According to optB86b-vdW, a bilayer of BiTeI (I-Bi-Te from the bottom) on BiTeI (Te-Bi-I from the bottom) in AbC CaB stacking (sites lettered from the bottom, anions in capitals) (remark: not checked against measurements; sensitive to the choice of valence shells) has an energy relative to AbC AbC stacking of 83.21 meV per unit cell and an interlayer spacing between the facing atomic planes of 3.976 Å.
At the HSE06-D3(BJ) on r2SCAN+rVV10 geometries level, a parallel bilayer of CdI2-type ZnBr2 in AbC CaB stacking (stacking listed bottom to top, anions in uppercase) (remark: not checked against measurements; sensitive to the layer spacing, which this method didn't relax) shows an energy relative to AbC AbC stacking of 66.75 meV per unit cell.